- HfO₂(1̄11) (monoclinic, hydroxylated, 2.3 terminal OH nm⁻² + 2.3 bridging OH nm⁻²), Cl atom (bonded to Hf of the surface) of intact adsorbed SOCl2, adsorbed at a surface density of 0.76 × 10¹⁴ per cm²: r2SCAN+rVV10 (remark: partly dissociated, with a bond stretched by over 18%; at best metastable, as a reacted form is lower) distance from adsorbate Cl to the bonded surface Hf atom 2.53 Å, vertical position with respect to the top non-H surface atom prior to adsorption 0.9 Å